Calculated properties

polar orthorhombic ZrO2 (space group 29) with cation-site In at 6.25% and compensating O vacancies on 1.56% of the O sublattice, relaxed lattice parameters and positions (zero stress), one Zr30In2O63 SQS, no configurational averaging by DFT (LDA) => mean static permittivity (at fixed strain) 24.3, static permittivity along the long axis a (at fixed strain) 20.8, static permittivity along b (at fixed strain) 25.8, static permittivity along the polar axis c (at fixed strain) 26.4
clean W(110) surface, reaction SiH3(NiPr2) → SiH3* + NiPr2* (SiH3(NiPr2) = (diisopropylamino)silane) at a full inhibitor layer of butanethiol (bound by BuSH → C4H9* + S* + ½ H2; 2.7 per nm²), lateral cell area 1.48 nm², under 10 Pa of gas by transition-state theory on rev-vdW-DF2//r2SCAN+rVV10 (remark: not checked against measurements; an unconfirmed saddle; the inhibitors move aside, over an unknown barrier; the product can fall back, so it assumes a further step that takes 1 s; with estimated vibrations) => log10 of the net rate per site in s⁻¹, ignoring competing reactions (150 °C) -19.9, log10 of the net rate per site in s⁻¹, ignoring competing reactions (250 °C) -18.7, log10 of the net rate per site in s⁻¹, ignoring competing reactions (350 °C) -18.1
Ge-substituted Hf0.5Zr0.5O2 (monoclinic, P21/c) with a Ge cation fraction of 9.38%, relaxed lattice parameters and positions (zero stress), one Zr15Hf14Ge3O64 SQS, no configurational averaging by HSE06 on r2SCAN+rVV10 geometries (remark: not checked against measurements) => highest filled level relative to the polar Pca21 phase's (aligned at the anions) 0.04 eV, lowest empty level relative to the polar Pca21 phase's (aligned at the anions) -0.20 eV
two-atom system of uncharged Tc and Hf in free space, lowest-energy electronic solution found, classical scattering integral over the repulsive part of the pair potential, energy as E_CM by scalar-relativistic CCSD(T) (remark: not checked against measurements; less sure, as one determinant describes the pair poorly) => momentum-transfer cross section (at 100 eV) 4.59 Å², momentum-transfer cross section (at 300 eV) 3.14 Å², momentum-transfer cross section (at 1000 eV) 1.88 Å², momentum-transfer cross section (at 3000 eV) 1.06 Å²